Simulation summary

[hybrid DFT (HSE06)] polar orthorhombic hafnium oxide in Pca2₁, Al_Hf, total magnetic moment 1 μB for q = 0 and 0 μB for q = -1 (remark: the same atoms are lower as another defect; from an extrapolated curve; such values missed their lab check): Franck–Condon shift dFC in charge state 0, from the geometry of charge state -1 = 1.26 eV, Huang–Rhys S of the final charge state 0 after a vertical transition at the geometry of charge state -1 = 40
[hybrid DFT (HSE06)] HfZrO4 in Pc, Si on Hf's site next to a vacancy of O, on the O site with 2 Hf + 1 Zr neighbours at a mean 2.11 Å, net spin 0 μB at charge 0 and 1 μB at charge -1, in a metastable form at charge 0 (remark: such values missed their lab check): Franck–Condon shift dFC in charge state 0, from the geometry of charge state -1 = 1.06 eV, Franck–Condon shift dFC in charge state -1, from the geometry of charge state 0 = 1.02 eV
[DD-r²SCAN] θ-alumina, N_O, O site with 3 Al ligands, mean bond length 1.83 Å, net spin moment 1 μB when the charge is +2 and 0 μB when it is +1, metastable geometry at charge +1 (remark: such values missed their lab check): Franck–Condon shift dFC in charge state +2, from the geometry of charge state +1 = 2.21 eV, Huang–Rhys S of the final charge state +2 after a vertical transition at the geometry of charge state +1 = 42, effective harmonic phonon energy of the q = +2 potential energy curve in the +2/+1 configuration coordinate diagram = 47 meV, Franck–Condon shift dFC in charge state +1, from the geometry of charge state +2 = 1.86 eV, Huang–Rhys S of the final charge state +1 after a vertical transition at the geometry of charge state +2 = 39, effective harmonic phonon energy of the q = +1 potential energy curve in the +2/+1 configuration coordinate diagram = 42 meV
[DFT (r2SCAN)] 4H-silicon carbide, Mg_Si–V_Si, both on k sites of Si, spin moment 1 μB in charge state +1 and 0 μB in charge state 0 (remark: the spin is unsure; may be a broken-symmetry spin state; the same atoms are lower as another defect; such values missed their lab check): Franck–Condon shift dFC in charge state +1, from the geometry of charge state 0 = 0.21 eV, Huang–Rhys S of the final charge state +1 after a vertical transition at the geometry of charge state 0 = 3.4, effective harmonic phonon energy of the q = +1 potential energy curve in the +1/0 configuration coordinate diagram = 47 meV, Franck–Condon shift dFC in charge state 0, from the geometry of charge state +1 = 0.30 eV, Huang–Rhys S of the final charge state 0 after a vertical transition at the geometry of charge state +1 = 4.4, effective harmonic phonon energy of the q = 0 potential energy curve in the +1/0 configuration coordinate diagram = 57 meV
[HISS] diamond cubic silicon, Ga_Si–In_Si, total magnetic moment 1 μB for q = -1 and 0 μB for q = -2 (remark: the pair isn't bound at some charges; such values missed their lab check): Franck–Condon shift dFC in charge state -1, from the geometry of charge state -2 = 0.20 eV, Huang–Rhys S of the final charge state -1 after a vertical transition at the geometry of charge state -2 = 8.7, effective harmonic phonon energy of the q = -1 potential energy curve in the -1/-2 configuration coordinate diagram = 23 meV, Franck–Condon shift dFC in charge state -2, from the geometry of charge state -1 = 0.21 eV, Huang–Rhys S of the final charge state -2 after a vertical transition at the geometry of charge state -1 = 7.9, effective harmonic phonon energy of the q = -2 potential energy curve in the -1/-2 configuration coordinate diagram = 26 meV
[hybrid DFT (HSE06)] wurtzite AlN in P63mc, Na on Al's site, net spin 2 μB at charge +2 and 3 μB at charge +1 (remark: the spin is unsure; may be a broken-symmetry spin state; such values missed their lab check): Franck–Condon shift dFC in charge state +2, from the geometry of charge state +1 = 0.52 eV, Huang–Rhys S of the final charge state +2 after a vertical transition at the geometry of charge state +1 = 7.5, effective harmonic phonon energy of the q = +2 potential energy curve in the +2/+1 configuration coordinate diagram = 55 meV, Franck–Condon shift dFC in charge state +1, from the geometry of charge state +2 = 0.42 eV, Huang–Rhys S of the final charge state +1 after a vertical transition at the geometry of charge state +2 = 6.3, effective harmonic phonon energy of the q = +1 potential energy curve in the +2/+1 configuration coordinate diagram = 48 meV
[DD-r²SCAN] InGaZnO₄ (IGZO) in P2/m, Li_Zn–Si_Ga, ordered cations, spin moment of 1 μB in the +1 charge state and 0 μB in the 0 charge state (remark: from an extrapolated curve; such values missed their lab check): Franck–Condon shift dFC in charge state +1, from the geometry of charge state 0 = 1.46 eV, Huang–Rhys S of the final charge state +1 after a vertical transition at the geometry of charge state 0 = 50
[DD-r²SCAN] monoclinic zirconia in P2₁/c, Cl_O, 3-coordinate O site, mean O–Zr bond length 2.09 Å, spin-only moments 1 μB (charge +2) and 0 μB (charge +1) (remark: one charge is never the lowest (negative U); from an extrapolated curve; such values missed their lab check): Franck–Condon shift dFC in charge state +2, from the geometry of charge state +1 = 1.19 eV, Huang–Rhys S of the final charge state +2 after a vertical transition at the geometry of charge state +1 = 35
[HISS] beta-Si3N4 in P63/m, C on Si's site next to Hf on Si's site, net spin 1 μB at charge -1 and 0 μB at charge -2 (remark: it has rearranged away from the named sites; such values missed their lab check): Franck–Condon shift dFC in charge state -1, from the geometry of charge state -2 = 3.36 eV, Franck–Condon shift dFC in charge state -2, from the geometry of charge state -1 = 1.85 eV
[hybrid DFT (HSE06)] wurtzite GaN in P63mc, Ca on Ga's site next to Cd on Ga's site, net spin 1 μB at charge +1 and 0 μB at charge 0 (remark: the spin is unsure; may be a broken-symmetry spin state; from an extrapolated curve; such values missed their lab check): Franck–Condon shift dFC in charge state +1, from the geometry of charge state 0 = 0.28 eV, Huang–Rhys S of the final charge state +1 after a vertical transition at the geometry of charge state 0 = 6.2
[DFT (r2SCAN)] β-gallium oxide, Al_Ga–V_O, mean bond lengths 2.00 Å to the 6 O neighbours of the Ga site and 2.01 Å to the 4 Ga neighbours of the O site, net magnetization 0 μB at charge +2 and 1 μB at charge +1, metastable configuration of charge +1 (remark: one charge is never the lowest (negative U); it has rearranged away from the named sites; the pair isn't bound at some charges; from an extrapolated curve; such values missed their lab check): Franck–Condon shift dFC in charge state +1, from the geometry of charge state +2 = 0.70 eV, Huang–Rhys S of the final charge state +1 after a vertical transition at the geometry of charge state +2 = 26
[HISS] α-quartz silica in P3₂21, B_Si–P_Si, net magnetization 0 μB (q = 0), 1 μB (q = -1), metastable geometry for q = 0 (remark: one charge is never the lowest (negative U); from an extrapolated curve; such values missed their lab check): Franck–Condon shift dFC in charge state -1, from the geometry of charge state 0 = 4.44 eV, Huang–Rhys S of the final charge state -1 after a vertical transition at the geometry of charge state 0 = 95
[DFT (r2SCAN)] rutile tin dioxide, Bi_Sn, total magnetic moment 1 μB for q = 0 and 0 μB for q = -1 (remark: such values missed their lab check): Franck–Condon shift dFC in charge state 0, from the geometry of charge state -1 = 0.66 eV, Huang–Rhys S of the final charge state 0 after a vertical transition at the geometry of charge state -1 = 12, effective harmonic phonon energy of the q = 0 potential energy curve in the 0/-1 configuration coordinate diagram = 47 meV, Franck–Condon shift dFC in charge state -1, from the geometry of charge state 0 = 0.58 eV, Huang–Rhys S of the final charge state -1 after a vertical transition at the geometry of charge state 0 = 10, effective harmonic phonon energy of the q = -1 potential energy curve in the 0/-1 configuration coordinate diagram = 45 meV
[hybrid DFT (HSE06)] C in Fd-3m, S on C's site, net spin 0 μB at charge 0 and 1 μB at charge -1 (remark: such values missed their lab check): Franck–Condon shift dFC in charge state 0, from the geometry of charge state -1 = 0.23 eV, Huang–Rhys S of the final charge state 0 after a vertical transition at the geometry of charge state -1 = 3.1, effective harmonic phonon energy of the q = 0 potential energy curve in the 0/-1 configuration coordinate diagram = 73 meV, Franck–Condon shift dFC in charge state -1, from the geometry of charge state 0 = 0.20 eV, Huang–Rhys S of the final charge state -1 after a vertical transition at the geometry of charge state 0 = 2.9, effective harmonic phonon energy of the q = -1 potential energy curve in the 0/-1 configuration coordinate diagram = 69 meV